[PET-OMAD-S (machine-learned potential)] GaAlAsSb in Pmm2: G_H = 32.37 GPa, Young's modulus E in the Hill approximation = 81.38 GPa
[r²SCAN+D3(BJ)] ordered Cd0.6Zn0.4S in Cm, (0 1 0) face, 8.1 Å thin film: calculated band gap = 2.29 eV